rev-vdW-DF2 predicts that NiO4Pt (C2/m) has a volume of 11.0 Å³/atom.